Q: What does DFT-r2SCAN give for neutral V_N in Mg1 N2 Zr1 (#166) (N-rich limit)?
A: The energy of formation is 3.74 eV.

Task: estimate the DFT-r2SCAN result for the Ruddlesden-Popper Sr₂ZrO₄(101) surface (#139).
Answer: surface energy per unit area 1.00 J/m²

Q: What does DFT-r2SCAN give for B24 Nb10 Ti1 V1 (#187)?
A: The maximum local moment m_max is 0.70 Bohr magnetons, the saturation magnetization is 0.00 T, the Fermi-level spin polarization magnitude is 0.00 % and the energy of the lowest non-ferromagnetic order relative to the ferromagnetic state is -9 meV per magnetic atom.

Q: What does DFT-r2SCAN give for Ruddlesden–Popper Gd₂Ti₂O₅S₂?
A: The total magnetic moment per atom is 0.00 μB per atom.

Q: What does derived from HSE06, and from the study of self-trapping (r2SCAN+rVV10, with the carrier's self-interaction removed), with any spin-orbit correction give for F5 Na2 O1 Sb1 (#31)?
A: The computed energy gap, corrected for any spin-orbit coupling, minus the depth of the self-trapped hole (STH) state measured from the VBM is 1.68 eV.

Task: estimate the DFT-r2SCAN result for Ca1 Gd2 O3 (#139).
Answer: modulus of elasticity in shear 87 GPa and Young's modulus E 216 GPa

Task: estimate the DD-RSH-CAM with spin-orbit coupling result for Sn5O6 (P21/c).
Answer: computed DD-RSH-CAM minimum direct gap minus fundamental gap 0.13 eV

Task: estimate the r2SCAN+D4 result for Cu1 Te1 (#166).
Answer: D_calc 6.58 g/cm³, decomposition energy (negative if stable) 56 meV/atom and electronic DOS g(E_F) 0.58 per eV per atom
In experiments on Cu1 Te1 (Pmmn), the density is 7.1 g/cm³.

Task: estimate the DFT-r2SCAN result for the Ba1 K1 Si1 Te3(331̄) surface (#12).
Answer: surface energy per unit area 0.30 J/m²

Q: What does DFT-r2SCAN give for NiCu17P9 (I-4m2)?
A: The E_form is -0.14 eV per atom.

Task: estimate the DFT-r2SCAN result for the Al1 O3 Ti6(001) surface (#107).
Answer: surface energy per unit area 0.72 J/m²

Q: What does HSEsol give for Ge1 Hg4 Mg11 Te16 (#25)?
A: The computed band gap E_g is 0.79 eV.

Task: estimate the r2SCAN, at 300 K with vibrations result for Ce1 Mg1 N6 Zr3 (#11).
Answer: V(300 K) from r2SCAN with phonon contributions 12.70 A^3/atom

Task: estimate the DFT-r2SCAN result for the O5 Sc2 Sr2(110) surface (#46).
Answer: surface energy per unit area 1.33 J/m²

Task: estimate the DFT-r2SCAN result for SrSnNb4O12 (P-1).
Answer: cell volume per atom 13.3 A^3/atom

Task: estimate the r2SCAN+rVV10 result for Th9O10Te8 (I4/mmm).
Answer: computed band gap E_g 0.65 eV

Q: What does RPA on RPBE's orbitals, for r2SCAN's lowest face give for alpha-LiAlO₂ (#166)?
A: The RPA surface energy is 1.09 J/m².

Q: What does DFT-r2SCAN give for the ST12 Ge(201) surface (remark: may be polar)?
A: The surface energy per unit area is 0.89 J/m².
In experiments on Ge (Fd-3m), the surface energy is 1.06 J/m² ({111} implied).

Q: What does DFT-r2SCAN give for the Pt1 Y2(011) surface (#62)?
A: The surface energy per unit area is 1.19 J/m².

Q: What does r2SCAN+U+rVV10 give for MoO3 (P63/m)?
A: The computed band gap E_g is 3.25 eV.
As measured, MoO3 (Pnma) has an optical gap of 3.0 eV (optical absorption).

Task: estimate the DFT-PBEsol result for Eu4 Hf13 N21 (#12) (remark: the magnetic order is undecided).
Answer: total magnetic moment per atom 0.65 μB per atom

Q: What does DFT-HSE06 give for LiMgNiSb (F-43m)?
A: The cell volume per atom is 15.3 A^3/atom.

Q: What does DFT-r2SCAN give for the Ag1 Nb3(001) surface (#129)?
A: The surface energy per unit area is 1.04 J/m².

Task: estimate the r2SCAN+rVV10 result for Ba1 Cd1 Sr1 Te3 (#62).
Answer: total magnetic moment per atom 0.00 μB per atom

Q: What does DFT-r2SCAN give for Ca1 S4 Sc2 (#62)?
A: The bulk modulus B_0 is 77 GPa.

Task: estimate the DFT-HSE06 result for O7 Sn2 Sr3 (#63).
Answer: computed band gap E_g 4.14 eV

Task: estimate the DFT-r2SCAN result for Al1 Os2 Re2 V3 W2 (#139).
Answer: total magnetic moment per atom 0.00 μB per atom

Task: estimate the DFT-r2SCAN result for NaTa4Bi (P4/nmm).
Answer: cell volume per atom 21.8 A^3/atom

Q: What does r2SCAN+rVV10 give for Cs1 Li1 S3 Sn1 (#2)?
A: The computed smallest direct band-gap energy E_g,dir is 3.03 eV.

Task: estimate the RPBE result for the (001) surface of Nb2Ni5Pd (P21/m).
Answer: C adsorption energy (RPBE) 3.42 eV, O adsorption energy (RPBE) -0.51 eV and RPBE adsorption energy of C relative to that of O 3.93 eV

Task: estimate the DFT-PBEsol result for Hf3 Mg2 (#164).
Answer: cell volume per atom 21.9 A^3/atom

Task: estimate the DFT-r2SCAN result for a neutral O vacancy in Al9O12(AsO4) (P21) (O-rich).
Answer: energy of formation 3.08 eV